{"formula": "Cs3NaOs2O9", "sg": "P63/mmc", "xc": "r2SCAN shifted to the HSE06 gap", "ordinary-ray index of refraction at a wavelength of 589 nm": 2.23, "nc(589 nm)": 0.22}
{"formula": "Tl2BeBr4", "sg": "P2_1/m", "xc": "r2SCAN+rVV10 shifted to the HSE06 gap", "refractive index n along [010] at λ = 589 nm": 2.13, "refractive index at 589 nm for light polarized at 5° to a": 2.15, "n (λ = 589 nm, E nearly ⊥ ab)": 2.17}